DFT results

We ran r2SCAN+rVV10 on the reaction O-SiH3* + iPrOH → O-SiH2(OiPr)* + H2 (co-reactant's ligand exchange; following O-H* + SiH3(NiPr2) → O-SiH3* + HNiPr2; the grafted Si is bonded to one O of the surface) on OH-terminated α-cristobalite SiO2(101) with 4.9 OH nm⁻² as single silanols (1.63 nm² surface cell) and found that its d_Si–O (newly formed bond, final state) is 1.65 Å and its d_H–O (newly formed bond, final state) is 0.99 Å. We ran r2SCAN+rVV10 on the reaction O-H* + SiH2(NEt2)2 → O-SiH2(NEt2)* + HNEt2 (first ligand exchange) on hydroxylated w-ZnO(10-10) (3.0 terminal OH, 3.0 bridging OH and 3.0 H2O per nm²) (surface cell area 1.34 nm²) and found that its d_Si-O (new bond, final state) is 1.71 Å. We ran r2SCAN+rVV10 on the reaction O-H* + SiH(NMe2)3 → O-SiH(NMe2)2* + HNMe2 (first ligand exchange) on anatase TiO2(001) with a terminal hydroxyl coverage of 4.7 OH/nm² (surface cell area 1.28 nm²) and found that its d_Si-O (new bond, final state) is 1.68 Å. We ran r2SCAN+rVV10 on the reaction O-H* + SiH2Cl2 → O-SiH2Cl* + HCl (first ligand exchange) on Ge(100)-(2×1), with one OH and one H on each dimer, and every OH on the same side of the row (1.28 nm² cell) and found that its d_Si-O (new bond, final state) is 1.61 Å. When the etch step (*N)2Si(OH)2 + H2O(g) + H2O(g) → (*N)Si(OH)3 + *NH + H2O(g) (H2O breaking the Si-N back bond, with a second H2O as the proton's relay; once the site has reacted with 1 H2O) on amorphous Si3N4 functionalized with NH2 (4.3/nm²) and NH (4.3/nm²) (Si center, neighbors before reaction O (1.65 Å), O (1.66 Å), N (1.74 Å) and N (1.74 Å), scission of the 1.74 Å bond, 1.16 nm² cell) is calculated with r2SCAN+rVV10 (remark: its edge-sharing tetrahedra may be unusually reactive; one patch of a glass that a learned potential made; one site of one small amorphous model; the surface is metastable, as it has a lower form), the bond length d_Si–O in the product for the bond formed in the reaction is 1.64 Å and the bond length d_N–H in the product for the bond formed in the reaction is 1.01 Å.